First-principles data

We ran PET-OMAD-S (machine-learned potential) on Zn2BeMgTe4 [R3m] and found that its polycrystalline shear modulus in the Voigt-Reuss-Hill approximation is 20.52 GPa, its polycrystalline Young's modulus (Hill) is 53.62 GPa, its stiffness matrix element C11 is 76.14 GPa, its stiffness matrix element C12 is 30.57 GPa, its stiffness matrix element C13 is 28.38 GPa and its stiffness matrix element C33 is 90.15 GPa.

When SrPtO3 [Imma] is calculated with MACE-MPA-0 (machine-learned potential) (remark: doubtful: the cell is unstable against strain in DFT), the polycrystalline shear modulus in the Voigt-Reuss-Hill approximation is 25.74 GPa, the polycrystalline Young's modulus (Hill) is 72.69 GPa, the Poisson's ratio ν_H in the Hill approximation is 0.412, the polycrystalline P-wave velocity is 4.531 km s⁻¹, the v_t (polycrystal) is 1.755 km s⁻¹ and the Debye temperature from elastic wave velocities is 251.1 K.

When Sn3CdPb2Se6 [C2/m] is calculated with PET-MAD-S 1.6 (machine-learned potential), the polycrystalline shear modulus in the Voigt-Reuss-Hill approximation is 19.84 GPa, the polycrystalline Young's modulus (Hill) is 50.88 GPa, the Poisson's ratio ν_H in the Hill approximation is 0.283, the polycrystalline P-wave velocity is 3.108 km s⁻¹, the v_t (polycrystal) is 1.711 km s⁻¹ and the Debye temperature from elastic wave velocities is 187.6 K.

We ran PET-OMAD-S (machine-learned potential) on TaZrSi [I4/mmm] and found that its polycrystalline shear modulus in the Voigt-Reuss-Hill approximation is 53.63 GPa, its polycrystalline Young's modulus (Hill) is 143.8 GPa, its energy difference ΔE with respect to the P4/nmm phase is -16.22 meV atom⁻¹ and its Poisson's ratio ν_H in the Hill approximation is 0.341.